Computed values

formula & symmetry & system & theory & result \\
\hline
Hf2Si2SeS & P4mm & C substituting for S, 1 in 4 & DFT (PBE) & lattice constant a 3.524 Å; c-axis length 8.344 Å; average distance from the dopant site to its 4 nearest neighbors 2.348 Å; ΔV_atom/V_atom -1.844 % \\
ZrSnS2Te2 & P3m1 & - & PBE+D3(BJ) & lattice constant a 3.824 Å; c-axis length 12.38 Å \\